| crystal | space group | theory | net magnetic moment μ [μ_B/atom] |
|---|---|---|---|
| cesium scandium oxide (Cs$_{2}$Sc$_{4}$O$_{7}$) | C2/m, #12 | r²SCAN+rVV10 | 0.00 |
| SrMg$_{3}$Pt$_{2}$ intermetallic | P6/mmm, #191 | r²SCAN | 0.00 |
| potassium beryllium hydride (K$_{2}$BeH$_{4}$) | Pnma, #62 | r²SCAN | 0.00 |
| Mo$_{5}$Os$_{4}$Ir$_{15}$ intermetallic | P-6m2, #187 | r²SCAN | 0.00 |